Computed values

Within PET-OMat-S (machine-learned potential), AuGeSb (F-43m) is found to have a formation energy of 0.0 eV per atom.
Within r²SCAN, Ta2Nb3Au (Cmmm) is found to have a formation energy of 0.0 eV per atom.